First-principles data

| Compound | Symmetry | System | Functional | Remark | Result |
|---|---|---|---|---|---|
| CdI2-type hafnium(IV) sulfide | - | Ti_Hf, using elemental reference phases for the atomic chemical potentials | hybrid DFT (HSE06) | a hybrid suits this metal reservoir poorly; not checked against measurements | defect formation energy at mid-gap 0.97 eV; ground-state defect charge for EF − EV = Eg/2 0.00 e; energy of formation for net charge 0 with the electron chemical potential at the VBM 0.97 eV; energy of formation for net charge -1 with the electron chemical potential at the VBM 2.36 eV |
| α-cristobalite SiO2(101) with 4.9 single silanols per nm² | - | reaction O-Al(iBu)2* + NH3 → O-Al(iBu)(NH2)* + isobutane (co-reactant's ligand exchange; following O-H* + Al(iBu)3 → O-Al(iBu)2* + isobutane; the grafted Al is bonded to one O and one OH of the surface), 1.63 nm² cell | r2SCAN+rVV10 | not checked against measurements | reaction energy from separated reactants to separated products -0.46 eV; E(separated products) − E(separated reactants) at the best site found -1.24 eV; reaction energy ΔEr before product desorption, referenced to the separated reactants -0.78 eV; desorption energy of the gaseous byproduct 0.31 eV |
| SnF4(001) | - | reaction SnH2* + 2 F* → Sn vacancy + SnH2F2(g) at a top Sn atom (originally bonded to 6 F), 1.65 nm² cell | r2SCAN+rVV10 | not checked against measurements; a state may be metastable | energy change on desorption of the etch product 4.35 eV |
| homogeneous gas-phase step Sb(N(CH3)2)3 + Cl ⟶ HCl + Sb(CH3NCH2)(N(CH3)2)2 | - | - | collision theory for hard spheres 5 Å across | not checked against measurements; no saddle was found, and the real rate may be far lower | upper bound on log10(k∞/cm³ molecule⁻¹ s⁻¹) at 100 °C -9.4; upper bound on log10(k∞/cm³ molecule⁻¹ s⁻¹) at 200 °C -9.4; upper bound on log10(k∞/cm³ molecule⁻¹ s⁻¹) at 300 °C -9.3; upper bound on log10(k∞/cm³ molecule⁻¹ s⁻¹) at 400 °C -9.3 |
| AlN (10-10) facet with one Al–NH2 bond per top Al and one N–H bond per top N | - | reaction N-H* + AlH3(NMe3) → N-AlH2(NMe3)* + H2 (first ligand exchange), periodic cell with a 0.93 nm² cross section | rev-vdW-DF2//r2SCAN+rVV10 | r2SCAN+rVV10 missed its lab check on barriers; a higher saddle may lie on the way; a lower path may exist; other bonds change too | reverse barrier height measured from the adsorbed product state 1.86 eV |
| amorphous indium gallium zinc oxide with an atomic ratio of In:Ga:Zn = 5:1:6 | - | random atom, defect-free | LAK ΔSCF on r2SCAN geometries | not checked against measurements; a learned potential made the glass | In 3d XPS binding-energy shift from the element's mean in the defect-free film (14-site average) -0.06 eV; shift in In 3d core-electron binding energy (ΔCEBE) from the In average of the film without defects, minimum of 14 sites -0.42 eV; ΔBE(In 3d) relative to the In mean in the defect-free film (max of 14 sites) 0.16 eV; 1σ spread of the In 3d core-level binding-energy shift over 14 sites 0.18 eV; mean shift in In 3d core-electron binding energy (ΔCEBE) across the 6 sites whose first coordination shell is 5 O, measured from the In average in the defect-free film -0.05 eV; mean shift in In 3d core-electron binding energy (ΔCEBE) across the 8 sites whose first coordination shell is 6 O, measured from the In average in the defect-free film -0.07 eV |
| (001)-oriented polar orthorhombic Hf0.5Zr0.5O2 (space group Pca2_1) between short-circuited (110)-oriented molybdenum electrodes | - | 8 cation planes thick, ordered alloy, bcc Mo strained to fit the film, abrupt single-domain model, polarization counted from cubic fluorite, with V in place of all the outermost cations and 1/2 O added for each outermost cation at its top interface, at the bottom electrode | PBEsol on r2SCAN+rVV10 geometries | the same calculation in r2SCAN+rVV10 missed its lab check; sensitive to spin; includes any change in the interface's bonding | change in the interfacial barrier EC − EF on ferroelectric switching (P away from minus toward the electrode) 0.20 eV |
| TiAlN2 | I41/amd | Bi migration by the vacancy mechanism, an ordered alloy, on N's site, paired with a vacancy of N | optB86b-vdW on r2SCAN geometries | the same calculation in r2SCAN missed its lab check; diffusion in real samples may be far faster | diffusion activation energy at the equilibrium vacancy concentration, N2 reference 6.28 eV |
| pristine Ta(110) | - | C atom (in C10H8Mg; bonded to 2 C and Mg, and to 3 Ta of the surface; one of 2 alike) of reacted MgCp2 (split into C10H8Mg (on Ta) and 2 × H (on Ta)), adsorbed at a surface density of 0.81 × 10¹⁴ per cm² | RPBE ΔSCF on r2SCAN+rVV10 geometries | not checked against measurements; other products may be lower | core-level C 1s binding-energy shift (relative to C bonded to H, 2 C and Mg in gaseous MgCp2, after adding the adsorbate-free surface's work function) -1.50 eV |
| monoclinic HfO2 | P21/c | Nb on Hf's site next to a vacancy of O, charge -3, spin 1, on the O site with 3 Hf at a mean 2.08 Å, about C1 symmetry, nucleus: O with 3 Hf at 2.07 to 2.15 Å, 2.83 Å from the atom with the most spin | hybrid DFT (HSE06) | the ground state is unsure | ¹⁷O A-tensor eigenvalue of smallest magnitude -6.46 MHz; principal component of A(¹⁷O) with the second-largest magnitude -6.65 MHz; ¹⁷O HFC principal value Aii (greatest in magnitude) -10.0 MHz; core contribution to the ¹⁷O Fermi contact term 0.67 MHz |
| the aqueous cleavage of the Si-F bond of SiH(SiH3)2-F (a cluster model of silicon after a halogen's etch) by water (helped by HF) | - | 3 further explicit waters, etchant at 1 mol/L, direct path with no adduct | ωB97M-V/C-PCM//B3LYP-D4 | this method missed its lab check | G(product complex) − G(separated reactants) at 25 °C 49.7 kJ/mol |
| wurtzite gallium mononitride | P6_3mc | Li_Ga-F_i complex, spin magnetic moments of 1 and 0 μB in charge states 0 and -1, respectively | HISS | the same atoms are lower as another defect; such values missed their lab check | FWHM at 0 K of the luminescence from electron capture by a centre of charge 0 0.46 eV; emission bandwidth at 0 K for hole capture by a center of charge -1 0.45 eV |
| B on Si's site with added H near the interface of SiO2 on Si0.75Ge0.25(001) strained to Si | - | distance from interface 1 into the Si0.75Ge0.25: 3.5 Å | DFT (r2SCAN) | one site in one model; not checked against measurements | H passivation (binding) energy vs. interstitial H at 8.3 Å depth in Si0.75Ge0.25, EF − E_VBM = 0 in Si0.75Ge0.25, positive if bound 0.94 eV; E_bind(H) w.r.t. H_i 8.3 Å into Si0.75Ge0.25, positive if bound, EF = E_midgap of Si0.75Ge0.25 0.86 eV; Eb (positive = bound) vs. H_i at 8.3 Å depth in Si0.75Ge0.25, EF = E_CBM of Si0.75Ge0.25 0.30 eV |
| non-crystalline Ga-Zn oxide of metal composition Ga:Zn = 5:1 | - | O atom (neighbours Ga at 1.83 Å (which has 4 O), Ga at 1.87 Å (4 O), Ga at 1.99 Å (5 O)), non-defective cell, melt-quench realization 4, spectrum broadened by 1 eV, photon energies calibrated using the experimental ZnO peak | r2SCAN with half a core hole | not checked against measurements; a learned potential made the glass | cross section at the 1st of 3 maxima in the O K-edge NEXAFS spectrum 1.15 Mb; absolute height of the 2nd of 3 peaks in the oxygen K-edge absorption spectrum 0.91 Mb; photoabsorption cross-section σ at the 3rd of 3 O K-edge peaks 0.53 Mb |
| threefold-coordinated Ge atom with one dangling bond and three Ge neighbours, near the interface between GeO2 and Ge(001) | - | 1.5 Å into the Ge from interface 2, total charge -1, reaction: Ge-H → bare Ge + H in a nearby bond | r2SCAN + harmonic transition-state theory | one path at one site in one model; the bonds that change differ from those named; the products have a lower arrangement; only H's modes are counted; no tunnelling; not checked against measurements | kr,H/kr,D at 125 °C 2.5; kr,H/kr,D at 400 °C 1.8 |
| a-InGaZnO4 obtained at a quenching rate of 270 K ps⁻¹ | - | H atom (of a hydroxyl; nearest O at 0.974 and 2.05 Å; its O has In at 2.15 Å (which has 5 O), Zn at 2.30 Å (5 O), In at 2.42 Å (5 O)) at interstitial H (charge +1; as a hydroxyl; nearest metals Zn at 2.6 Å, In at 2.6 Å, In at 2.7 Å, Zn at 2.9 Å and Ga at 3.2 Å) | LAK on r2SCAN geometries | such values missed their lab check, which had only other elements; a learned potential made the glass; includes a lasting rearrangement of the glass | C_Q(²H) 0.273 MHz; asymmetry parameter η of the electric field gradient tensor 0.06 |
| SiO2/Si(110) | - | Si atom (bonded to 3 O at 1.60 to 1.62 Å and 1 Si at 2.34 Å; bonded to the added O; 1.4 Å into the amorphous SiO2 from the interface) at a Si dangling bond (backed by two O and one Si) with added O (charge -1; 1.8 Å into the amorphous SiO2 from the interface) in a stack | PBEsol ΔSCF on HSE06 geometries | atoms' shifts narrowly missed their lab check; one small model of the interface; the frozen core made Si's shifts 12% too large in test molecules; includes this model's interface dipole | ΔBE(Si 2p) vs. the interior mean of defect-free Si 2.07 eV; initial-state component of the Si 2p binding-energy shift, referenced to the average peak position inside the pristine silicon 0.74 eV; final-state relaxation part of the Si 2p chemical shift vs. the average line inside defect-free silicon 1.33 eV |
| gaseous Ni(OH)(dmamp) | - | name: (1-dimethylamino-2-methyl-2-propoxo)(hydroxo)nickel | G0W0@ωB97X-D3(BJ)//ωB97X-D3(BJ) | not checked against measurements | EB of occupied level 43 (numbered from the HOMO, degenerate levels grouped) 28.8 eV; EB of occupied level 44 (numbered from the HOMO, degenerate levels grouped) 28.9 eV; EB of occupied level 45 (numbered from the HOMO, degenerate levels grouped) 29.7 eV |
| α-aluminum(III) oxide | - | Cu_Al, spin magnetic moments of 2 and 1 μB in charge states 0 and -1, respectively | HISS | such values missed their lab check | emission bandwidth at 0 K for hole capture by a center of charge -1 0.68 eV |
| wurtzite-phase Al0.75Sc0.25N in which 2.08% of the anions are replaced by carbon and 2.08% by oxygen | - | zero stress, one Al36Sc12CN46O SQS supercell, best unconstrained minimum-energy path found for switching 48 f.u. | DFT (LDA) | not checked against measurements | ΔEsw (switching barrier) 66.5 meV per formula unit |
| non-crystalline Ga-Zn oxide of metal composition Ga:Zn = 1:5 | - | Zn atom (with a share of the trapped electrons; neighbours O at 1.89, 1.97 and 2.18 Å; nearest metal Zn at 2.40 Å; 2.2 Å from the defect) at an O vacancy holding one H (charge -1; as H on metal; the missing O was bonded to 1 Ga and 3 Zn; nearest metals Zn at 1.6 Å, Zn at 2.2 Å, Zn at 2.2 Å, Ga at 2.3 Å and Zn at 3.3 Å) | LAK on r2SCAN geometries | such values missed their lab check; a learned potential made the glass; it may ionize in a larger cell; metals trap two of the electrons, and in HSE06 such forms are almost never as stable as charge +1 | ⁶⁷Zn quadrupole coupling constant (C_Q) 33.0 MHz; asymmetry parameter η of the electric field gradient tensor 0.60 |
| the aqueous cleavage of the Zr-O bond of Zr(OH)2F-OZr(OH)3 (a cluster model of ZrO2) by HF with H3O⁺ | - | 3 further explicit waters, etchant at 1 mol/L, its parts already together, a path on which the metal first binds the new group | r2SCAN-D4/SMD//B3LYP-D4 | this method missed its lab check; includes the metal's uptake of water; the metal may hold too few waters; forms with a further bridge, which can be much lower, were left out | ΔGRC relative to isolated reactants (T = 25 °C) -125.2 kJ/mol; relative Gibbs energy of TS2 (2 H transfers, 25 °C, separated reactants = 0) -129.1 kJ/mol; Gibbs energy ΔG of the Zr–O bond-breaking transition state TS3 at 25 °C referenced to infinitely separated reactants -115.8 kJ/mol |
| bixbyite In2O3 | Ia-3 | Mg on In's site next to Mg on In's site, charge 0, on the In site with 6 O at 2.13 to 2.23 Å, atom: Mg with 6 O at 2.04 to 2.12 Å, part of the defect | DFT (r2SCAN) | - | ground-state Bader charge of Mg 1.69 e |
| hafnium(IV) silicate (HfSiO4) | I4_1/amd | vacancy-mediated N diffusion on the O sublattice, path: the lowest for long-range travel along one line, charge -1 | DFT (r2SCAN) | a rival form or path lies close; not checked against measurements | ΔP_min, lowest principal value of the transition-state elastic dipole tensor less the orientational average of the ground-state one (P > 0 for expansion) 0.8 eV; intermediate principal value of the saddle-point elastic dipole tensor relative to the orientation-averaged ground state (positive = expansive) 5.6 eV; largest eigenvalue of ΔPij = Pij(saddle) − ⟨Pij(ground state)⟩ averaged over orientations (positive for lattice expansion) 16.0 eV |